First-principles data

With B3PW91, we obtain for T-phase BiFeO3 (-1.2% [110] uniaxial strain) (remark: doubtful: the step to a band edge, which was taken from another method's bands, may not hold here) a calculated VBM–CBM gap of 3.53 eV. With LDA, we obtain for In2Se (Fmm2, No. 42) (at a pressure of 6 GPa) a calculated VBM–CBM gap of 0.00 eV.